1. Ga2Al2P3As (Pm), +1.2% biaxial strain in the (100) plane: DFT-PBEsol (remark: doubtful) static dielectric constant 12.4
2. La1 Lu2 O6 Y1 (No. 6), uniaxial strain ∥ [100]: +2%, transverse dimensions constant: DFT-r2SCAN average nearest-neighbour interatomic distance 2.246 Å, shortest bond length from Lu to its first coordination sphere 2.121 Å
3. Cu1 O2 Sr1 (No. 123), in the unit cell of CaCuO2: DFT-PBEsol Debye temperature from elastic wave velocities 576.3 K
4. B2 TiRu (Pm-3m), at 3 GPa: DFT-PBE calculated band gap 0.00 eV [measured: TiRu (B2, Pm-3m) at ambient pressure: band gap = 0 eV (a metal, no gap)]